amorphous SiO$_{2}$ bearing 4.1 OH groups per square nanometer, C atom (in a molecule with no bond to the surface; bonded to H, 2 C and Ru; one of 10 alike) of intact adsorbed RuCp2, coverage 0.69 per nm² | PBEsol ΔSCF on r2SCAN+rVV10 geometries (remark: its lab check passed, but had no case like this; one small patch, and a learned potential made the glass; the surface is metastable, as it has a lower form) | carbon 1s ionisation energy referred to the adsorbate-free surface's vacuum level after calibration against a single measured line 290.38 eV
(0001)-oriented β-Si$_{3}$N$_{4}$ covered by NH$_{2}$ and NH species at respective areal densities of 6.0 and 6.0 per nm², etch step (*N)2(*NH)SiBr + H2O(g) → (*N)2SiBr(OH)···*NH2 (H2O adding across the Si-N back bond (to *NH)), 1.50 nm² cell | rev-vdW-DF2//r2SCAN+rVV10 (remark: not checked against measurements) | E$_{ads}$ of the reactant (negative if bound) -0.46 eV
oxidation of the Ga–P bond in the GaP cluster model GaCl$_{2}$(H$_{2}$O)-PH$_{2}$ by H$_{2}$O$_{2}$ in aqueous solution, 3 further explicit waters, etchant at 1 mol/L, multistep oxidation | ωB97M-V/SMD//B3LYP-D4 (remark: this method missed its lab check; B3LYP-D4 and ωB97M-V disagree, so the saddle may be misplaced; probably too high, as this functional overestimates saddles with a long O-O bond; the metal has fewer neighbors than in many solids, so may react far more easily than its film; the metal may hold too few waters; ωB97M-V's barriers on metals are below measured ones) | ΔE‡_elec(gas) contribution to ΔG‡ (25 °C) -35.7 kJ mol⁻¹ | contribution of implicit solvation to the free energy of activation at 25 °C 89.8 kJ mol⁻¹ | zero-point energy contribution to the Gibbs free energy of activation at 25 °C 0.1 kJ mol⁻¹ | thermal enthalpy correction to ΔG‡ (excluding ZPE) at 25 °C -1.3 kJ mol⁻¹ | activation entropy term −TΔS‡ at 25 °C 56.1 kJ mol⁻¹
silicon-doped R3m InGaZnO$_{4}$ with a dopant concentration of 3.1×10²¹ cm⁻³ (25% of the indium sites), crystal with Ga and Zn in separate layers, periodic array of neutral dopants, at the undoped r2SCAN lattice, no spin-orbit coupling | LAK on r2SCAN geometries (remark: not checked against measurements) | number of free electrons per dopant atom 1
the reaction Ni(tmeda)Cl2(g) + H2(g) → Ni(s) + tmeda(g) + 2 HCl(g), tmeda: tetramethylethylenediamine | r2SCAN+rVV10//rev-vdW-DF2 (remark: this method missed its lab check, putting depositions too far uphill) | electronic energy of reaction 1.41 eV | thermodynamic driving force as ΔG of reaction at 200 °C, each gas at 1 bar 0.42 eV | thermodynamic driving force as ΔG of reaction at 300 °C, each gas at 1 bar 0.23 eV | thermodynamic driving force as ΔG of reaction at 400 °C, each gas at 1 bar 0.05 eV
gas-phase reaction MoF4 + NH3 → MoF3(NH2) + HF | transition-state theory on r2SCAN-D4//PBE0-D3(BJ) (remark: not checked against measurements; the saddle lies below the separated products; the barrier from the reactants' complex may be much higher) | base-10 logarithm of the per-molecule reaction rate in s⁻¹ at 200 °C and p(co-reactant) = 100 Pa 1.1 | base-10 logarithm of the per-molecule reaction rate in s⁻¹ at 300 °C and p(co-reactant) = 100 Pa 1.5 | base-10 logarithm of the per-molecule reaction rate in s⁻¹ at 400 °C and p(co-reactant) = 100 Pa 1.8
a-In-Zn-O (cation ratio In:Zn = 1:5), In atom (bonded to 5 O; 2.50 Å from the defect) at interstitial H (charge -1; as a hydroxyl; nearest metals Zn at 2.3 Å, Zn at 2.3 Å, In at 2.5 Å, Zn at 2.6 Å and Zn at 2.6 Å) | DFT (r2SCAN) (remark: such values missed their lab check, which had only other elements; a learned potential made the glass; it may ionize in a larger cell; metals trap two of the electrons, and in HSE06 such forms are almost never as stable as charge +1; includes a lasting rearrangement of the glass) | indium-115 quadrupolar coupling C_Q 168 MHz | asymmetry parameter η of the electric field gradient tensor 0.55
gaseous CH2FCF3, name: 1,1,1,2-tetrafluoroethane | binary-encounter-Bethe (BEB) theory on Hartree-Fock orbitals with an ωB97M-V threshold (remark: not checked against measurements; its ionization threshold is unsure) | total electron impact ionisation cross-section at 15 eV 0.0688 Å² | total electron impact ionisation cross-section at 20 eV 0.552 Å² | total electron impact ionisation cross-section at 30 eV 2.63 Å² | total electron impact ionisation cross-section at 50 eV 5.30 Å² | total electron impact ionisation cross-section at 70 eV 6.53 Å² | total electron impact ionisation cross-section at 100 eV 7.16 Å²
the gas-phase reaction [NiI2]2 → 2 NiI2 | ωB97M(2)//PBE0-D3(BJ) (remark: not checked against measurements; a ground state's spin is unsure) | dissociation enthalpy at 298 K 154.0 kJ mol⁻¹
clean AlAs(110), reaction InCl(g) → InCl* (adsorption of a growth species), 1.36 nm² cell | HSE06-D3(BJ)//r2SCAN+rVV10 (remark: its k-points omit Γ, so the gap may be too wide) | calculated gap of the thin slab with its surface states (before adsorption) 2.20 eV | highest occupied level of the slab (before adsorption, relative to vacuum) -6.00 eV | lowest unoccupied level of the slab (before adsorption, relative to vacuum) -3.80 eV | calculated gap of the thin slab with its surface states (with the molecule adsorbed) 2.16 eV | highest occupied level of the slab (with the molecule adsorbed, relative to vacuum) -5.77 eV | lowest unoccupied level of the slab (with the molecule adsorbed, relative to vacuum) -3.61 eV
a-In-Ga-O (cation ratio In:Ga = 2:1), Ga atom (bonded to 4 O; 2.80 Å from the defect) at interstitial H (charge -1; as a hydroxyl; nearest metals Ga at 2.4 Å, In at 2.6 Å, In at 2.6 Å, Ga at 2.8 Å and In at 2.9 Å) | DFT (r2SCAN) (remark: not checked against measurements; a learned potential made the glass; metals trap two of the electrons, and in HSE06 such forms are almost never as stable as charge +1; without the cell's charged background, about 0.2 eV higher per unit of positive charge; with the core hole its sign may differ) | Ga 1s binding energy shift in the initial-state approximation, relative to the Ga mean in the pristine film 0.36 eV | initial-state gallium 1s core-electron binding energy minus that of the same atom without the defect 0.12 eV
ZnInGaO4 (space group R3m), Sn on In's site, ordered model, charge +1, no free-carrier scattering, 1e20 defects/cm³, averaged over directions | PBEsol (partly with r2SCAN force constants) + T-matrix and Boltzmann transport (remark: the same calculation in r2SCAN missed its lab check on dopants that give free carriers; the real, disordered material conducts heat much less well) | κ$_{L}$ (300 K, defect mass perturbation only) 23.2 W m-1 K-1
Ni/Si-terminated NiSi(111) with one Si atom 0.3 Å below the surface replaced by As, axes b < a < c | r2SCAN+rVV10 on rescaled rev-vdW-DF2 geometries (remark: the same calculation in rev-vdW-DF2 missed its lab check on pure metals) | substitutional impurity formation energy (μ_As set by gaseous AsH$_{3}$ minus 3/2 H$_{2}$, μ_Si by bulk solid Si) -0.97 eV | energy change on moving the impurity to this site from an equivalent site 4.9 Å below the surface -1.02 eV
amorphous HfO$_{2}$ surface bearing 6.7 OH groups per nm², reaction O-H* + Ru(dmbd)(CO)3 → O-Ru(CO)3(dmbd·H)* (Ru(dmbd)(CO)3 = tricarbonyl(2,3-dimethylbutadiene)ruthenium), 1.19 nm² cell, gas at 10 Pa | transition-state theory on HSE06-D3(BJ)//r2SCAN+rVV10 (remark: r2SCAN+rVV10 missed its lab check on sticking probabilities; a lower path may exist; one patch of a glass that a learned potential made; with estimated vibrations) | log10 of the first-order rate constant for reaction of the adsorbed species, in s⁻¹, at 250 °C -4.4
the reaction MoO2(CH3)I* → MoO2I* + CH3* on Mo(110) | rev-vdW-DF2 (remark: this method missed its lab check; the barrier may be too low, as DFT didn't follow the whole path) | forward activation barrier from the adsorbed reactant 0.30 eV
wurtzite Al0.75Sc0.25N with Ti on 18.8% of the cation sites and compensating vacancies on 6.25% of the cation sites, stress-free, one quasi-random Al24Sc12Ti9N48 cell, single domain | DFT (r2SCAN) (remark: not checked against measurements) | elastic stiffness coefficient c11 (Voigt notation) 277 GPa | elastic stiffness coefficient c12 (Voigt notation) 149 GPa | elastic stiffness coefficient c13 (Voigt notation) 126 GPa | elastic stiffness coefficient c33 (Voigt notation) 136 GPa | elastic stiffness coefficient c44 (Voigt notation) 104 GPa
the gas-phase dissociative ionization e⁻ + MnH(CO) → MnH⁺ + CO + 2 e⁻ | PBE0-D3(BJ)//ωB97X-D3(BJ) (remark: not checked against measurements) | 0 K thermochemical limit for the reaction 7.90 eV
the 180° domain wall on (10-10) in wurtzite Al0.667Ca0.167Si0.167N, the zigzag inversion boundary IDB*, one random arrangement of 216 sites | r2SCAN on r2SCAN+rVV10 geometries (remark: not checked against measurements; a lower form on the path isn't counted) | domain wall energy 150 mJ/m² | mean areal energy barrier for flat-wall motion over one step 506 mJ/m²
SrSn (space group Cmcm), r2SCAN structure, axes c < a < b | DFT (r2SCAN) | ρ₀λ product along a (constant mean free path approximation) 40.2 ×10⁻¹⁶ Ω m² | product of bulk resistivity and electron mean free path for current along b, with constant mean free path 76.6 ×10⁻¹⁶ Ω m² | product of bulk resistivity and electron mean free path for current along c, with constant mean free path 27.7 ×10⁻¹⁶ Ω m² | ρλ product (constant mean free path, from the direction-averaged conductivity) 40.5 ×10⁻¹⁶ Ω m²
amorphous WO3 with 4.1 OH per nm² (a model of tungsten's native oxide), Mo(C6H6)2 adsorbed, 1.46 nm² cell | r2SCAN+rVV10 (remark: an electron probably moves on adsorption; may be too low, as electrons probably enter the slab's coarsely sampled conduction band; one patch of a glass that a learned potential made; the adsorbed molecule is an ion) | d(H_ads–O_surf), shortest 2.35 Å | net Bader charge of the adsorbed molecule 0.83 e
amorphous In-Ga-Zn oxide (In:Ga:Zn = 2:1:2), O atom (bonded to 1 In, 1 Ga and 1 Zn; 3.24 Å from the defect) at an O vacancy (charge 0; the missing O was bonded to 2 Ga and 1 Zn; nearest metals Ga at 1.4 Å, Ga at 1.7 Å, Zn at 2.0 Å, Zn at 3.0 Å and In at 3.2 Å) | HSE06 on r2SCAN geometries (remark: such values missed their lab check; a learned potential made the glass) | ¹⁷O NMR quadrupolar coupling parameter C_Q -3.77 MHz
dimerized Si(100) (2×1) with a monolayer of H, one on each dimer atom, C atom (in C2H6N; bonded to 3 H and N; one of 2 alike) of the adsorbed product of the step Si-H* + HfCp(NMe2)3 → Si-NMe2* + HfH(C5H5)(NMe2)2, coverage 0.85 per nm² | r2SCAN ΔSCF on r2SCAN+rVV10 geometries (remark: the product may have lower forms) | carbon 1s ionisation energy referred to the adsorbate-free surface's vacuum level after calibration against a single measured line 290.14 eV
RP-phase Sr$_{5}$Ti$_{4}$O$_{13}$, (001) film at 0% biaxial strain, space group Ccce | HSE06 on r2SCAN+rVV10 geometries (remark: not checked against measurements) | calculated VBM–CBM gap 3.38 eV
the gas-phase abstraction NiCl2 + CH3 → NiCl + CH3Cl | CCSD(T)//ωB97X-D3(BJ) (remark: the same calculation in ωB97M-V missed its lab check on transition metals' reaction enthalpies) | H(products) − H(reactants) at 298 K 15.6 kJ mol⁻¹